First-principles data

When Sn₆S₅ (C2/m) is calculated with r2SCAN+rVV10, the calculated band gap is 0.0 eV.

When Hf2CoCuGe2 (P3m1) is calculated with r2SCAN, the width of the hyperbolic range of photon energy is 0.00 eV, the chroma C* is 1, the lightness L* is 76, the redness a* is 0.00, the yellowness b* is 0.0 and the share of sunlight that a flat surface absorbs is 49 %.

When Ti4Zn2O (C2/m) is calculated with r2SCAN, the width of the hyperbolic range of photon energy is 0.00 eV, the chroma C* is 3, the lightness L* is 76.5, the redness a* is 1, the yellowness b* is 3 and the least plasma energy over polarisations is 2.04 eV.

When Sr₂BiTaO₆ (C2/m) is calculated with G0W0 from r2SCAN (with r2SCAN's spin-orbit coupling added), the calculated least direct gap by G0W0 with spin-orbit coupling is 3.39 eV and the calculated excess of the least direct gap over the band gap by G0W0 with spin-orbit coupling is 0.19 eV.

When the Mn₃Au₁₁(20-1) surface (C2/m) is calculated with r2SCAN, the surface energy is 1.2 J/m2.

When Sr3GeO5 (I4cm) is calculated with HSE06, the calculated least direct gap is 4.45 eV and the calculated band gap with spin-orbit coupling is 4.45 eV.

We ran HSE06 on InGeO₃ (P-31m) and found that its calculated band gap is 3.3 eV.

When lithium orthoantimonate (I-43m) is calculated with DD-RSH-CAM with spin-orbit coupling, the calculated band gap is 6.5 eV.

We ran r2SCAN on SrCo₂In₉ (P6/mmm) and found that its formation energy is -0.2 eV/atom.

When Cd₄BeSe₅ (I-4) is calculated with strained cells' stresses (r2SCAN), the longitudinal modulus, as AMSET was given it is 83 GPa.

We ran r2SCAN on Ru8Os (I4/mmm) and found that its shear modulus is 204 GPa and its Young's modulus is 510 GPa.

We ran r2SCAN on CsMnH3 (P63/mmc) and found that its net magnetic moment is 0.0 μB/atom.

We ran HSE06 on BaCu2O2 (I41/amd) and found that its calculated band gap is 2.6 eV.

We ran r2SCAN on YMn2B6 (Immm) and found that its largest atomic moment is 1.96 μB, its magnetisation is 0.00 T, its size of the spin polarisation at Fermi level is 0.00 % and its lead of parallel spins over the best other order is -134 meV per magnetic atom.

We ran r2SCANh on Sr2Ti3O8 (Cmmm) and found that its electronic permittivity is 5.47, its lowest optical vibration at Γ is -262 cm⁻¹ and its highest vibration at Γ, with the longitudinal shift is 831 cm⁻¹.

We ran r2SCAN on Nb₄SnC₂ (Cmcm) and found that its bulk modulus is 209 GPa.

When the TiVCu(100) surface (P4/nmm) is calculated with r2SCAN, the surface energy is 2.2 J/m2.

We ran HSE06 on BaZnOTe (P6₃mc) and found that its calculated least direct gap is 2.97 eV.

When AuGe (P6₃/mmc) is calculated with r2SCAN, the density is 11.40 g/cm³, the energy above competing phases is 116 meV/atom, the cohesive energy is 3.54 eV/atom and the states at Fermi level is 0.32 per eV per atom.

When KTaOBr₄ (C2) is calculated with r2SCAN with independent particles and HSE06's gap, at long wavelengths, the long-wave birefringence by independent particles is 0.141 and the long-wave refractive index by independent particles is 2.00.

When Ti₃Se (Cmcm) is calculated with r2SCAN, the density is 5.67 g/cm³, the energy above competing phases is 3 meV/atom, the cohesive energy is 4.85 eV/atom and the states at Fermi level is 0.66 per eV per atom.

We ran the Bethe-Salpeter equation (on r2SCAN's bands) on NdBO3 (Pnma) and found that its binding energy of the lowest singlet exciton by the Bethe-Salpeter equation is 0.776 eV, its height of the lowest singlet exciton above the lowest triplet is 50.0 meV, its best-polarised oscillator strength of the first bright exciton is 1.4 per nm³, its total oscillator strength of the first bright exciton is 0.45 per nm³, its separation of the lowest singlet from the first that isn't dark is 9 meV and its height of the first bright exciton above the lowest singlet is 9 meV.

When La3SnC (Pm-3m) is calculated with r2SCAN+rVV10, the density is 6.46 g/cm³, the energy above competing phases is -22 meV/atom, the cohesive energy is 5.40 eV/atom and the states at Fermi level is 0.48 per eV per atom.

When Bi2W2O9 (Pbcn) is calculated with r2SCAN+rVV10, the bulk modulus is 78 GPa.

We ran r2SCAN+rVV10 on Sr2MnAs2 (Ibam) and found that its free path beyond which half of the heat is carried at 300 K by the Boltzmann equation in r2SCAN is 24.5 nm and its share of the heat-carrying phonons' scattering that is by four-phonon collisions at 300 K by the Boltzmann equation in r2SCAN is 7.1 %.

We ran phonons alone in r2SCAN, at 300 K on Nb₄V₂Si₅ (Ibam) and found that its mean free path of electrons at 300 K in r2SCAN, with any correction for spin-orbit coupling is 2.7 nm and its phonon-limited resistivity at 300 K in r2SCAN, with any correction for spin-orbit coupling is 82.21 μΩ cm.

We ran r2SCAN+rVV10 on CuInSnS₄ thiospinel (Imma) and found that its formation energy is -0.6 eV/atom.

We ran Ziman's formula (on r2SCAN's electron-phonon coupling, with PBEsol's spin-orbit correction) on Y₅Cu₂Bi (I4/mcm) and found that its rise of the phonon-limited resistivity with temperature at 300 K in r2SCAN, with any correction for spin-orbit coupling is 0.344 % per K.

When MnFe₂Co₃ (P-3m1) is calculated with r2SCAN, the volume is 12 Å³/atom.

When Pt₂Ge₃ (Pnma) is calculated with r2SCAN+rVV10, the plasma frequency along a is 1.97 eV, the plasma frequency along b is 5.02 eV, the plasma frequency along c is 4.04 eV and the highest plasma frequency of any direction is 5.02 eV.

We ran r2SCAN on the Sc₆CoTe₂(11-20) surface (P-62m) and found that its surface energy is 0.9 J/m2.

When the (011) surface of Bi24O33(AsO4)2 (P222) is calculated with r2SCAN, the surface energy is 0.5 J/m2.